Calculated properties

Task: estimate the r2SCAN on r2SCAN+rVV10 geometries result for the reaction Si-H + CH3OH → Si-OCH3 + H2 of one molecule with one Si-H bond in silicon (amorphous, hydrogenated, 10 at.% H, cell formula H₁₂Si₁₀₈) (at one typical 1.49 Å bond, attacked Si bonded to 1 H and 3 Si, leaving H bonded to 1 Si) (remark: the same calculation in r2SCAN+rVV10 missed its lab check on reaction energies; a learned potential made the glass; some cells of the glass have a lower form).
Answer: ΔEr (free gas + empty glass → reacted glass + free gaseous byproduct, < 0 if favorable) 0.22 eV

Q: What does ωB97M-V//r2SCAN+rVV10 give for the reaction O-Ni(iPr-amd)* + H2 → O-NiH* + HiPr-amd (co-reactant's ligand exchange; following O-H* + Ni(iPr-amd)2 → O-Ni(iPr-amd)* + HiPr-amd; the grafted Ni is bonded to one O and one OH of the surface; iPr-amd = N,N'-diisopropylacetamidinato) on hydroxylated α-cristobalite SiO₂(101) with 4.9 single silanols per nm² (A = 1.63 nm² per surface cell) (remark: not checked against measurements; the reference surface isn't in its lowest form; the reference surface relaxed to a lower form)?
A: The reaction energy from separated reactants to separated products is 1.23 eV, the reaction energy ΔE, separated reactants → adsorbed products (before desorption) is -0.42 eV and the ΔE_des of the gaseous product is 1.65 eV.